r2SCAN+U with the gap of HSE06, with independent particles gives CuMoO4-III a film k at 193 nm of 1.55 and a film refractive index at 193 nm of 1.97.

r2SCAN, with independent particles gives HfTiPt4Zn2 (space group P4/mmm) a film k at 193 nm of 2.14, a film refractive index at 193 nm of 1.70 and a layer thickness d (OD = 3, λ = 193 nm) of 50 nm.

r2SCAN, with independent particles gives Ru2AlGe (space group Fm-3m) a film k at 193 nm of 1.36, a film refractive index at 193 nm of 2.74 and a layer thickness d (OD = 3, λ = 193 nm) of 75 nm.

r2SCAN with the gap of HSE06, with independent particles gives YAg3OIBr3 (space group P4/nmm) a film k at 193 nm of 1.15 and a film refractive index at 193 nm of 2.16.

r2SCAN, with independent particles predicts that ReRuB2 (space group P-6m2) has a film k at 193 nm of 1.85, a film refractive index at 193 nm of 2.23 and a layer thickness d (OD = 3, λ = 193 nm) of 56 nm.

r2SCAN+rVV10, with independent particles gives AgSn2Sb3 (space group Cc) a film k at 193 nm of 1.97, a film refractive index at 193 nm of 0.90 and a layer thickness d (OD = 3, λ = 193 nm) of 58 nm.

r2SCAN+rVV10 with the gap of HSE06, with independent particles predicts that SbOCl (space group P21/c) has a film k at 193 nm of 1.52 and a film refractive index at 193 nm of 2.34.

r2SCAN, with independent particles gives A15 Nb3Bi a film k at 193 nm of 2.44, a film refractive index at 193 nm of 1.81 and a layer thickness d (OD = 3, λ = 193 nm) of 43 nm.